compound, space group, method, result
LiP₃Si₃, Pmc2₁, HSE, computed Eg 1.58 eV
Ca₅Cu₆O₁₂, P2/c, r2SCAN+U, formation energy -1.88 eV/atom
Th2SnC2, C2/c, r²SCAN, ρ 9.11 g/cm^3; ΔE vs. competing phases 12 meV/atom; energy of cohesion 6.57 eV/atom; DOS at the Fermi level 0.36 per eV per atom
CaNi₃Zn₂, Cmmm, r²SCAN, ω_max(Γ) without LO-TO splitting 288 1/cm